First-principles data

According to r²SCAN+rVV10, tetragonal La₂MgN₂I₂ (space group I4/mmm) has a nearest neighbours (Mg–N) of 2.09 Å, a nearest neighbours (La–N) of 2.59 Å and a nearest neighbours (Mg–I) of 3.32 Å.